Computed values

Within MACE-MPA-0 (machine-learned potential), Co substituting for Hf (4-fold site) in Hf3Ge2 in P4/mbm (1 in 18) is found to have a substitution energy of 1.6 eV.
Within DFT (r2SCAN), tin incorporated on the arsenic sublattice in trigonal Cu2UAs2 in No. 164 (1 in 18) (remark: doubtful: it includes the strain energy of another functional's geometry) is found to have a substitution energy of 2.3 eV.
Silver incorporated on the scandium sublattice (15-fold site) in hexagonal Sc5Ge3 in No. 193 (1 in 20) was studied in r2SCAN+D3(BJ), where its substitution energy equals 2.0 eV.
Titanium incorporated on the hafnium sublattice in AlB2-type HfB2 (1 in 8) was studied in hybrid DFT (HSE06), where its substitution energy equals 0.1 eV.
Tin incorporated on the phosphorus sublattice in CdGeP2 chalcopyrite (1 in 16) was studied in hybrid DFT (HSE06) (remark: doubtful: it includes the strain energy of another functional's geometry), where its substitution energy equals 1.7 eV.
Chlorine incorporated on the boron sublattice in AlB2-type ScB2 in No. 191 (1 in 16) was studied in DFT (LDA) (remark: doubtful: it includes the strain energy of another functional's geometry), where its substitution energy equals 2.3 eV.
Within hybrid DFT (HSE06), lutetium incorporated on the scandium sublattice in tetragonal Sc2BaO4 in No. 141 (1 in 8) is found to have a substitution energy of 0.0 eV.
Within hybrid DFT (HSE06), gallium incorporated on the aluminum sublattice in rhombohedral AlCdAsSe in No. 160 (1 in 7) is found to have a substitution energy of 0.5 eV.
Within DFT (r2SCAN), aluminum incorporated on the magnesium sublattice in cubic Co4ZrMg in No. 216 (1 in 4) is found to have a substitution energy of -0.8 eV.
Within vdW-DF3-opt2, fluorine incorporated on the phosphorus sublattice (5-fold site) in orthorhombic MoP2 in No. 36 (1 in 24) (remark: doubtful: it includes the strain energy of another functional's geometry) is found to have a substitution energy of 0.8 eV.
Within DFT (LDA), bismuth incorporated on the titanium sublattice in NiAs-type TiSe (1 in 18) (remark: doubtful: it includes the strain energy of another functional's geometry) is found to have a substitution energy of 5.2 eV.
Lithium incorporated on the zinc sublattice (site 2 of 2) in monoclinic ZnHgTe2 in No. 3 (1 in 6) was studied in hybrid DFT (HSE06) (remark: doubtful: it includes the strain energy of another functional's geometry), where its substitution energy equals 0.2 eV.
Within SevenNet-0 (machine-learned potential), silver incorporated on the iridium sublattice in rhombohedral Pt2IrBa6 in No. 148 (1 in 4) is found to have a substitution energy of -0.5 eV.
A substitutional magnesium impurity in cubic Au in No. 225 (1 in 27) was studied in PET-OMat-S (machine-learned potential), where its substitution energy equals -1.8 eV.
Within SevenNet-0 (machine-learned potential), gold incorporated on the cadmium sublattice (site 1 of 2) in monoclinic HgCdSSe in No. 6 (1 in 8) is found to have a substitution energy of 1.3 eV.
Silicon incorporated on the gallium sublattice in hexagonal AlGaTe2 in No. 187 (1 in 8) was studied in MACE-MPA-0+D3(BJ) (machine-learned potential), where its substitution energy equals 0.9 eV.
Within PET-MAD-S 1.6 (machine-learned potential), Si substituting for In in Sr3MgIn in C2/c (1 in 6) is found to have a substitution energy of 0.6 eV.
Sc substituting for Ta in C15 TaV2 in Fd-3m (1 in 8) was studied in PET-OMat-S (machine-learned potential), where its substitution energy equals 1.5 eV.
Arsenic incorporated on the selenium sublattice (2-fold site) in orthorhombic Ag2TeSe4 in No. 55 (1 in 16) was studied in DFT (r2SCAN) (remark: doubtful: the cells may differ in a second way, such as a distortion that only some of them made, so their differences needn't come from the stated change), where its substitution energy equals -0.3 eV.
Indium incorporated on the magnesium sublattice in chalcopyrite MgSiP2 (1 in 10) was studied in SCAN+rVV10 (remark: doubtful: it includes the strain energy of another functional's geometry), where its substitution energy equals 2.0 eV.
Silicon incorporated on the germanium sublattice in A15 Cr3Ge (1 in 8) was studied in DFT (r2SCAN), where its substitution energy equals -1.0 eV.
Aluminum incorporated on the germanium sublattice (site 2 of 5) in monoclinic Ge5Si in No. 4 (1 in 20) was studied in vdW-DF (remark: doubtful: it includes the strain energy of another functional's geometry), where its substitution energy equals -0.1 eV.
Within BEEF-vdW, cadmium incorporated on the gold sublattice in tetragonal SnAg2Au in No. 119 (1 in 8) (remark: doubtful: it includes the strain energy of another functional's geometry) is found to have a substitution energy of 0.5 eV.
Within DFT (PBEsol), tin incorporated on the antimony sublattice in orthorhombic Sc4SbTe3 in No. 65 (1 in 4) is found to have a substitution energy of 0.6 eV.
Within r2SCAN+D3(BJ)-ATM, tellurium incorporated on the tin sublattice in tetragonal SnSr2O4 in No. 138 (1 in 4) is found to have a substitution energy of 3.7 eV.
Mo substituting for Sb in Cu3SbTe4 in Pmn21 (1 in 4) was studied in MACE-MPA-0 (machine-learned potential), where its substitution energy equals 1.0 eV.
W substituting for Si (site 4 of 5) in 15R-SiC in R3m (1 in 35) was studied in hybrid DFT (HSE06) (remark: doubtful: it includes the strain energy of another functional's geometry), where its substitution energy equals 4.7 eV.
Yttrium incorporated on the lanthanum sublattice (6-fold site) in rhombohedral Ti3La4O12 in No. 148 (1 in 12) was studied in r2SCAN+SOC (remark: doubtful: it includes the strain energy of another functional's geometry), where its substitution energy equals 0.2 eV.
Sodium incorporated on the rubidium sublattice (8-fold site) in tetragonal MgRb3H5 in No. 140 (1 in 12) was studied in SevenNet-l3i5 (machine-learned potential), where its substitution energy equals 0.3 eV.
Within MS-PBEl, gallium incorporated on the silicon sublattice in beta-K2SO4-type Ba2SiO4 (1 in 4) (remark: doubtful: it includes the strain energy of another functional's geometry) is found to have a substitution energy of 6.0 eV.
Cadmium incorporated on the zinc sublattice in tetragonal Ga2ZnIr3 in No. 123 (1 in 4) was studied in hybrid DFT (HSE06), where its substitution energy equals 1.3 eV.
Co substituting for Al in B20 PtAl in P213 (1 in 16) was studied in DFT (r2SCAN), where its substitution energy equals 2.5 eV.